DFT results

HSE06 predicts that the neutral Sn vacancy (V_Sn) (site 3 of 3) in monoclinic Sn3Ge5 (space group Cm) (Ge-rich case, periodic cell with 32 atoms) (remark: doubtful: it includes the strain energy of another functional's geometry) has a formation energy of 2.72 eV. HSE06 predicts that the neutral Cr vacancy (V_Cr) in hollandite KCr4O8 (26-atom supercell, referenced to the pure elements) (remark: doubtful: it includes the strain energy of another functional's geometry) has a formation energy of 8.76 eV. PBEsol predicts that a neutral Sc vacancy in Sc3Ru3Ge2Si (space group P-62m) (27-atom cell, from the pure elements) has a formation energy of 3.90 eV. r2SCAN+D3(BJ) gives the neutral S vacancy (V_S) (site 3 of 4) in monoclinic Mg3Cd3S4Te2 (space group Cm) (36-atom supercell, referenced to the pure elements) (remark: doubtful: it includes the strain energy of another functional's geometry) a formation energy of 3.39 eV.